At the MACE-MPA-0+D3(BJ) (machine-learned potential) level, Al8Se7S (space group #8) shows a lowest zone-center optical phonon frequency (negative if imaginary) of 24.22 cm^-1. At the DFT-LDA level, AgCrSeTe (space group #160) shows a lowest zone-center optical phonon frequency (negative if imaginary) of 56.03 cm^-1. According to DFT-LDA, BaCaF2Cl2 (space group #99) (uniaxially strained by -0.8% along [001]) has a lowest zone-center optical phonon frequency (negative if imaginary) of 103.9 cm^-1, a direction-averaged optical dielectric constant of 3.231, an orientationally averaged refractive index in the long-wavelength limit of 1.798 and a birefringence (ne − no) of -0.019. According to Stillinger-Weber (force field), HgZnSeTe (space group R3m) has a lowest zone-center optical phonon frequency (negative if imaginary) of 57.67 cm^-1. At the PET-OMAD-S (machine-learned potential) level, intermetallic MoPt (space group #123) shows a lowest zone-center optical phonon frequency (negative if imaginary) of 134.9 cm^-1. At the MACE-MPA-0+D3(BJ) (machine-learned potential) level, sodium indium fluoride (Na3InF6) (space group #225) (pressure: 20 GPa) shows a lowest zone-center optical phonon frequency (negative if imaginary) of -217.7 cm^-1. At the SevenNet-0 (machine-learned potential) level, HfNiTi2Si4 (space group P4/mmm) (remark: doubtful: it relaxed to a cell whose proportions differ from the given one's by over 8%) shows a lowest zone-center optical phonon frequency (negative if imaginary) of -131.3 cm^-1. According to PET-MAD-S 1.6 (machine-learned potential), wurtzite GaSb (space group #186) (sheared by +1.12% between the [1-100] and [11-20] axes) has a lowest zone-center optical phonon frequency (negative if imaginary) of 49.93 cm^-1. At the SevenNet-0 (machine-learned potential) level, Heusler FeCo2Ge (space group #225) shows a lowest zone-center optical phonon frequency (negative if imaginary) of 71.75 cm^-1. According to DFT (PBEsol), WC-type NbN (space group P-6m2) (+2.4% shear strain between [1-100] and [11-20]) has a lowest zone-center optical phonon frequency (negative if imaginary) of 523.5 cm^-1. At the DFT (PBE) level, scandium indium nitride (Sc2InN3) (space group #139) shows a lowest zone-center optical phonon frequency (negative if imaginary) of 130.8 cm^-1. According to PET-OMat-S+D3(BJ) (machine-learned potential), tetradymite-type Sb2SeTe2 ((0001) biaxial strain, ε = +0.8%) has a lowest zone-center optical phonon frequency (negative if imaginary) of 43.38 cm^-1. According to MEAM (force field), intermetallic MgLi2 (space group #227) ((001) biaxial strain, ε = +2%) has a lowest zone-center optical phonon frequency (negative if imaginary) of -50.61 cm^-1. According to rev-vdW-DF2, GaInAsSb (space group #160) has a lowest zone-center optical phonon frequency (negative if imaginary) of 37.99 cm^-1. At the PET-OMat-S (machine-learned potential) level, Zr2NbCN2 (space group #164) shows a lowest zone-center optical phonon frequency (negative if imaginary) of 129.0 cm^-1. At the DFT-LDA level, potassium bismuth oxide (KBiO2) (space group #166) shows a lowest zone-center optical phonon frequency (negative if imaginary) of -33.24 cm^-1. According to DFT (PBEsol), Au2Pb (space group Fd-3m) (+0.8% biaxial strain in the (001) plane) has a lowest zone-center optical phonon frequency (negative if imaginary) of -26.95 cm^-1. At the PET-OMat-S (machine-learned potential) level, sodium antimonide (NaSb) (space group #123) ((001)-plane biaxial strain: +2%, cell clamped out of plane) shows a lowest zone-center optical phonon frequency (negative if imaginary) of 99.58 cm^-1. At the MACE-MPA-0 (machine-learned potential) level, yttrium nickel manganese oxide (Y2NiMnO6) (space group #187) shows a lowest zone-center optical phonon frequency (negative if imaginary) of 95.74 cm^-1. At the PET-OMat-S (machine-learned potential) level, Ga5P3As2 (space group #160) shows a lowest zone-center optical phonon frequency (negative if imaginary) of 46.53 cm^-1. According to PET-OMat-S+D3(BJ) (machine-learned potential), Al4Sb3P (space group #215) ((001)-plane biaxial strain: -3%, cell clamped out of plane) has a lowest zone-center optical phonon frequency (negative if imaginary) of 45.82 cm^-1. At the SevenNet-0 (machine-learned potential) level, Ag3GaO3 (space group R32) shows a lowest zone-center optical phonon frequency (negative if imaginary) of -111.9 cm^-1. At the PBE+D3 level, a sheet of Sb2STe2 (+1.5% biaxial strain in its plane) shows a lowest zone-center optical phonon frequency (negative if imaginary) of 32.03 cm^-1. According to rev-vdW-DF2, cadmium tin sulfide (CdSnS2) (space group #99) has a lowest zone-center optical phonon frequency (negative if imaginary) of -59.90 cm^-1. According to DFT (PBEsol), cadmium zinc selenide (CdZnSe2) (space group #156) ((0001) biaxial strain, ε = +0.5%) has a lowest zone-center optical phonon frequency (negative if imaginary) of 39.55 cm^-1. According to r2SCAN+rVV10, tin sulfide (SnS) (space group #186) (at the lattice parameters of PbS) has a lowest zone-center optical phonon frequency (negative if imaginary) of 38.24 cm^-1. According to DFT (PBE), Co2Si (space group Fm-3m) has a lowest zone-center optical phonon frequency (negative if imaginary) of 237.1 cm^-1. At the PET-OMat-S+D3(BJ) (machine-learned potential) level, Cs3HI2 (space group #123) shows a lowest zone-center optical phonon frequency (negative if imaginary) of -51.87 cm^-1. At the DFT (PBEsol) level, intermetallic ThAu2Al2 (space group #129) ((110) biaxial strain, ε = -0.75%) shows a lowest zone-center optical phonon frequency (negative if imaginary) of 52.50 cm^-1. According to PET-OMat-S+D3(BJ) (machine-learned potential), Bi2Sb2S3Se3 (space group R3m) has a lowest zone-center optical phonon frequency (negative if imaginary) of 18.10 cm^-1. According to SevenNet-l3i5 (machine-learned potential), Sr2PtTeO6 (space group I4/m) has a lowest zone-center optical phonon frequency (negative if imaginary) of -78.13 cm^-1. According to DFT (PBEsol), a nanosheet of ZrSSe has a lowest zone-center optical phonon frequency (negative if imaginary) of 116.2 cm^-1.